With r²SCAN, we obtain for tetragonal LaPd₈Au₄ (#139) a dNN(Pd–Au) of 2.68 Å, a closest Pd–Pd contact distance of 2.74 Å and a dNN(La–Pd) of 3.23 Å.
With r²SCAN, we obtain for monoclinic Y₆AuS₅ (#12) an absorption cross section per unit volume of a small sphere in water from 400 to 700 nm of 41 μm²/μm³ and an absorption cross section per unit volume of a small sphere in water from 700 to 1350 nm of 5.7 μm²/μm³.